Ni1 O2 Rb1 in C2/m
functional: r²SCAN+U, with faces that a learned potential relaxed and DFT didn't
formation energy of a 5 nm nanoparticle from MLIP-relaxed slabs (no DFT relaxation): -1.160 eV atom⁻¹